{"compound": "bare Co(0001)", "system": "reaction Ru(EtCp)2 → C14H17Ru* + H* (by C-H scission; Ru(EtCp)2 = bis(ethylcyclopentadienyl)ruthenium) at a full inhibitor layer of butanal (bound by butanal → C4H7O* + ½ H2; 6.1 per nm²), less one molecule per cell,, 1.47 nm² cell, gas at 10 Pa", "method": "transition-state theory on optB88-vdW//r2SCAN+rVV10", "remark": "not checked against measurements; the reference layer relaxed to a lower form; with estimated vibrations", "Arrhenius activation energy of the reaction from the adsorbed state (250 °C) [eV]": 1.51, "log10 of the rate constant of the reaction from the adsorbed state in s⁻¹ (250 °C)": -1.5, "log10 of the reverse rate constant in s⁻¹ (250 °C)": 9.5, "log10 of the reaction probability per collision (250 °C)": -13.9}
{"compound": "gas-phase PH₃⁺ formation via e⁻ + SbCl₃(PH₃) → SbCl₃ + PH₃⁺ + 2e⁻", "method": "PBE0-D3(BJ)//ωB97X-D3(BJ)", "remark": "not checked against measurements", "thermochemical threshold energy at 0 K [eV]": 9.93}
{"compound": "hydroxylated α-Al2O3(0001), with 15.3 bridging OH per nm²", "system": "reaction O-AlMe(OiPr)* + O3 → O-Al(OiPr)(OOOMe)* (oxidant's insertion; following O-H* + AlMe2(OiPr) → O-AlMe(OiPr)* + CH4; the grafted Al is bonded to one O and one OH of the surface), 1.37 nm² cell", "method": "r2SCAN+rVV10", "remark": "the saddle covers only a later part of the step; the saddle may be that of another motion", "Al-O distance at the transition state (a bond that the reaction forms) [Å]": 1.81, "C-O distance at the transition state (a bond that the reaction forms) [Å]": 2.86, "Al-C distance at the transition state (a bond that the reaction breaks) [Å]": 3.63, "lower bound on the transition state's imaginary frequency [cm-1]": 60}
{"compound": "wet-chemical scission of the aluminum silicate model compound Al(OH)₂(H₂O)–OSi(OH)₃ at its Al–O linkage by HF combined with H₃O⁺ in aqueous medium", "system": "3 additional explicit water molecules, 1 M preassociated etchant, incoming ligand binds to the metal first", "method": "DLPNO-CCSD(T)/CBS//B3LYP-D4 plus ωB97M-V/SMD solvation", "remark": "this method missed its lab check; the change with temperature is unreliable; the metal has fewer neighbors than in many solids, so may react far more easily than its film; the metal may hold too few waters; ωB97M-V's barriers on metals are below measured ones; forms with a further bridge, which can be much lower, were left out", "log10 of the Eyring rate per bond in s⁻¹ (80 °C, 1 mol/L of preassociated etchant)": 1.0}
{"compound": "SiHCH₃(a) → SiCH₃(a) + H(a) on the Ru(0001) facet", "method": "harmonic transition-state theory on rev-vdW-DF2", "remark": "this method missed its lab check on barriers", "log10 of the backward rate constant in s⁻¹ (300 °C, per site at unit coverages)": 10.9}
{"compound": "gas-phase reaction SiF3I → SiF3 + I", "method": "ωB97M-V//PBE0-D3(BJ)", "reaction enthalpy at 298 K [kJ/mol]": 325.2}
{"compound": "H₃PO₄-assisted hydrolysis of the Si–N bond in the SiCN cluster model Si(CH₃)₂(NH₂)-NHSiH₃ in aqueous solution", "system": "3 additional explicit water molecules, 1 M etchant, associative mechanism", "method": "PBE0-D3(BJ)/SMD//B3LYP-D4", "remark": "this method missed its lab check; the change with temperature is unreliable; ωB97M-V's Si-N barriers are far below those from measured etch rates", "log10 of the Eyring rate per bond in s⁻¹ (80 °C, 1 mol/L of etchant)": 6.2, "log10 of the Eyring rate per bond in s⁻¹ (160 °C, 1 mol/L of etchant)": 7.2}
{"compound": "amorphous 2:3:1 indium-gallium-zinc oxide", "system": "O atom (neighbours Ga at 1.90 Å (which has 5 O), In at 2.16 Å (5 O), In at 2.17 Å (6 O); 3.92 Å from the defect) at an O vacancy (charge 0; the missing O was bonded to 1 In and 2 Ga; nearest metals Ga at 1.4 Å, Ga at 1.7 Å, In at 2.3 Å, Ga at 3.5 Å and Zn at 3.6 Å)", "method": "r²SCAN", "remark": "not checked against measurements; a learned potential made the glass; with the core hole its sign may differ", "initial-state O 1s binding-energy shift (relative to its element's mean in the defect-free film) [eV]": -0.23, "initial-state O 1s binding-energy shift (relative to the same atom without the defect) [eV]": -0.61}
{"compound": "α-quartz silica", "system": "Cu_{Si} center, net magnetization 2 μB (q = -1), 1 μB (q = -2)", "method": "DD-r2SCAN", "mass-weighted displacement ΔQ between the charge states (-1/-2) [amu^½ Å]": 2.51, "largest displacement of an atom between the charge states (-1/-2) [Å]": 0.24}
{"compound": "Mo(110) (clean surface)", "system": "reaction Mo(CO)6 → Mo(CO)5* + CO* at a full inhibitor layer of HCOOH (bound by HCOOH → CHO2* + ½ H2; 7.2 per nm²), less one molecule per cell,, A = 1.54 nm², P = 10 Pa", "method": "transition-state theory on r2SCAN+rVV10", "remark": "not checked against measurements; from a constrained structure, not a true saddle; the inhibitors move aside, over an unknown barrier; the top may be a constrained point on the way into the layer; with estimated vibrations", "log10 of the prefactor of the reaction from the adsorbed state in s⁻¹ (250 °C)": 13.1, "log10 of the rate constant of the reaction from the adsorbed state in s⁻¹ (250 °C)": -4.2}
{"compound": "adsorbate-free Cu(111) surface", "system": "ordered monolayer of the phosphonic acid C18H39O3P (R-PO(OH)2 → RPO3H* + ½ H2, R = octadecyl), coverage 3.64 molecules nm⁻², 1 per surface cell", "method": "optB88-vdW on rev-vdW-DF2 geometries", "remark": "not checked against measurements; noisy by about 0.05 eV", "work function of the uncoated surface [eV]": 5.10}
{"compound": "short-circuited SrNbO₃/PbZr₀.₅Ti₀.₅O₃/SrNbO₃ (001) capacitor with a tetragonal P4mm film and SrO-terminated electrodes", "system": "17 cation planes thick, ending in (Zr,Ti)O2, ordered alloy, cubic perovskite SrNbO3 strained to fit the film, abrupt single-domain model", "method": "RPBE on r2SCAN+rVV10 geometries", "remark": "not checked against measurements; sensitive to the k-mesh; carriers spilled into the film in r2SCAN+rVV10, so barriers and fields reflect a pinned band edge, not the interface", "out-of-plane electric field in the film (negative if it opposes the polarization) [MV/cm]": -2.4}
{"compound": "fluorosilicate glass (SiOF) with 7% F (modelled as Si36F8O68)", "system": "reaction Si-F + HF → Si-F + HF of one molecule with one Si-F bond, at one 1.58 Å bond picked for a low transition state, with the attacked Si bonded to F at 1.58, O at 1.60, O at 1.61 and O at 1.61 Å, and the leaving F to Si at 1.58 Å, the 2nd of 2 such", "method": "PBE0-D3(BJ) on r2SCAN+rVV10 geometries", "remark": "barely checked against measurements; the glass is a bond-switching model; probably about 0.2 eV too low, to judge by coupled cluster on molecules", "transition-state energy (relative to the free gas and the empty glass) [eV]": 1.23, "activation barrier (from the molecule's lowest state beside the bond) [eV]": 1.58}
{"compound": "gas-phase dissociative electron attachment e⁻ + GeMe(NH2) → Ge(NH2) + CH3⁻", "method": "CCSD(T)//ωB97X-D3(BJ)", "remark": "not checked against measurements", "thermochemical threshold energy at 0 K [eV]": 2.69}
{"compound": "reaction of Si(OH)₂(CH₃)(OSiH₃) with HF in water to give CH₄ and SiF(OH)₂(OSiH₃)", "system": "in pure water, 1 M undissociated molecules, continuum solvation only", "method": "DLPNO-CCSD(T)/CBS//B3LYP-D4 plus ωB97M-V/SMD solvation", "remark": "checked against only a few measurements; the continuum hydrates HF too weakly", "Gibbs energy of reaction at 25 °C [kJ/mol]": -134.4}
{"compound": "InGaZnO₄ (amorphous)", "system": "Ga atom (bonded to 4 O; 2.47 Å from the defect) at interstitial H (charge -1; as a hydroxyl; nearest metals Ga at 2.5 Å, Ga at 2.5 Å, Zn at 2.6 Å, Zn at 3.0 Å and In at 3.3 Å)", "method": "r²SCAN", "remark": "not checked against measurements; a learned potential made the glass; it may ionize in a larger cell; metals trap two of the electrons, and in HSE06 such forms are almost never as stable as charge +1; includes a lasting rearrangement of the glass; without the cell's charged background, about 0.2 eV higher per unit of positive charge; with the core hole its sign may differ", "initial-state Ga 1s binding-energy shift (relative to its element's mean in the defect-free film) [eV]": 0.14, "initial-state Ga 1s binding-energy shift (relative to the same atom without the defect) [eV]": -0.01}
{"compound": "aqueous germanium–hydrogen bond oxidation in the GeH(SiH₃)₂–H cluster model of SiGe with H₂O₂ as the oxidant", "system": "single-step oxidation in 1 M etchant, 3 extra water molecules treated explicitly", "method": "ωB97M-V/SMD//B3LYP-D4", "remark": "this method missed its lab check; probably too high, as this functional overestimates saddles with a long O-O bond", "Gibbs energy of the transition state relative to the separated reactants (Ge-O forms, H-O forms, Ge-H breaks, O-O breaks and 4 H transfers, 25 °C) [kJ/mol]": 163.7}
{"compound": "isolated neutral Y–Cd atom pair", "system": "lowest-energy electronic state found", "method": "scalar-relativistic r2SCAN", "highest occupied orbital energy (1.3 Å apart) [eV]": -3.32, "highest occupied orbital energy (1.4 Å apart) [eV]": -3.26, "highest occupied orbital energy (1.5 Å apart) [eV]": -3.13, "highest occupied orbital energy (1.6 Å apart) [eV]": -3.77, "highest occupied orbital energy (1.8 Å apart) [eV]": -3.69, "highest occupied orbital energy (2 Å apart) [eV]": -3.66}
{"compound": "chlorine-passivated Si(100)-2×1 surface with one chlorine atom on each dimer atom", "system": "etch step (*Si)2SnCl2 → the surface without it + SnCl2(g) (SnCl2 leaving; once the site has reacted with 1 Cl2; Sn in place of the reacting Si atom), 1.18 nm² surface cell", "method": "r2SCAN+rVV10", "remark": "includes the strain of a crowded layer; its k-points omit Γ, so the gap may be too wide", "highest occupied level of the slab (before the step, relative to vacuum) [eV]": -6.19, "lowest unoccupied level of the slab (before the step, relative to vacuum) [eV]": -4.85, "highest occupied level of the slab (after the step, with any gaseous product gone, relative to vacuum) [eV]": -6.24, "lowest unoccupied level of the slab (after the step, with any gaseous product gone, relative to vacuum) [eV]": -5.26}
{"compound": "Si₃N₄(0001) (β phase, NH₂: 6.0 nm⁻², NH: 6.0 nm⁻²)", "system": "Hf atom (in C3H9HfO3; bonded to 3 O, and to 4 N of the surface) of the adsorbed product of the step N-H* + Hf(OMe)4 → N-Hf(OMe)3* + MeOH, θ = 0.67 nm⁻²", "method": "r2SCAN on r2SCAN+rVV10 geometries", "remark": "the product may have lower forms", "Bader charge of Hf (ground state) [e]": 2.57, "Bader charge of Hf (with the core hole, counting its charge) [e]": 2.65, "adsorbate's gain of Bader electrons with the core hole (which overstates the charge transfer)": 0.46}
{"compound": "O₂* → 2 O* on acac-precovered Ir(111) (1.9 acac/nm²)", "system": "1.61 nm² cell, acac: acetylacetonate", "method": "r2SCAN+rVV10//rev-vdW-DF2", "remark": "the same calculation in rev-vdW-DF2 missed its lab check on clean surfaces' barriers; the barrier may be too high, as the path starts above the reactants' lowest state; the clean surface's cell may differ in width", "energy of the transition state less that on the clean surface, both relative to the gas [eV]": -0.06}
{"compound": "aqueous cleavage of the Si-O bond of SiF2-O in the ring SiF2O(SiH2O)3 (a cluster model of SiO2) by water", "system": "model with 3 extra explicit waters, reacting associatively in pure water", "method": "ωB97M-V/SMD//B3LYP-D4", "remark": "this method missed its lab check", "electronic energy of the product complex relative to the separated reactants [kJ/mol]": -28.4}
{"compound": "bare W(110)", "system": "reaction HfCp(NMe2)3 → C11H22HfN3* + H* (by C-H scission; HfCp(NMe2)3 = (cyclopentadienyl)tris(dimethylamido)hafnium) at a full inhibitor layer of ethanethiol (bound by EtSH → C2H5S* + ½ H2; 6.1 per nm²), 1.48 nm² cell, gas at 10 Pa", "method": "transition-state theory on r2SCAN+rVV10", "remark": "not checked against measurements; an unconfirmed saddle; with estimated vibrations", "Arrhenius activation energy of the reaction from the adsorbed state (250 °C) [eV]": 2.53, "log10 of the prefactor of the reaction from the adsorbed state in s⁻¹ (250 °C)": 8.2, "log10 of the rate constant of the reaction from the adsorbed state in s⁻¹ (250 °C)": -16.2, "log10 of the reaction probability per collision (250 °C)": -31.5}
{"compound": "the coincidence interface of Ir(111) with Ti-terminated TiN(111)", "system": "matched at 16:13 surface cells, rotated by 13.9°, TiN strained by 0.8% and 0.8%", "method": "r²SCAN", "remark": "this method missed its lab check; an idealized interface", "work of adhesion [J/m²]": 5.85}